{"formula": "L10 CoPt", "case": "(001) in-plane biaxial strain of +3%", "xc": "DFT-PBEsol", "mean in-plane stress, positive in tension [GPa]": 8.947}